Calculated properties

## (001) Y₂IrSi surface (Amm2)
r2SCAN meta-GGA results
surface energy γ: 1.04 J m-2

## AuSn7Ge16O48 (C2), (021) surface
r2SCAN meta-GGA results
surface energy γ: 0.90 J m-2

## (211) Pd₂AgBi surface (Fm-3m)
r2SCAN meta-GGA results
surface energy γ: 0.96 J m-2

## (001) Cu₂CdSiTeS₃ surface (Cm)
r2SCAN meta-GGA results
surface energy γ: 0.31 J m-2

## (100) TlCu₁₆B₁₅Se₃₂ surface (I-4)
r2SCAN meta-GGA results
surface energy γ: 1.22 J m-2

## HfTa5C5 (Cm), (10-1) surface
r2SCAN meta-GGA results
surface energy γ: 2.10 J m-2

## (100) Ta₂N surface (P4₂/mnm)
r2SCAN meta-GGA results
remark: perhaps lowered by a distortion
surface energy γ: 2.43 J m-2

## (310) Sm₃Au₃Bi₄ surface (I-43d)
r2SCAN+rVV10 results
remark: may be polar
surface energy γ: 1.07 J m-2

## (30-1) Cu₂B₂SeS₃ surface (C2)
r2SCAN meta-GGA results
surface energy γ: 0.41 J m-2

## AgAlSiSe4 (I-4), (101) surface
r2SCAN+rVV10 results
remark: may be polar
surface energy γ: 0.67 J m-2

## Ni4SnGe3 (P21/m), (103) surface, no spin
r2SCAN meta-GGA results
surface energy γ: 1.35 J m-2

## YIn2Pb (P4/mmm), (101) surface
r2SCAN meta-GGA results
surface energy γ: 0.71 J m-2